Simulation summary

Calculations on interstitial Co in InAl3P4 (P-43m) (an ordered alloy) with DD-RSH-CAM (remark: this charge state isn't settled) yield a r_min(Co–P), charge state q = +2 of 2.38 angstrom, a r_min(Co–P), charge state q = +1 of 2.38 angstrom and a r_min(Co–P), charge state q = 0 of 2.31 angstrom.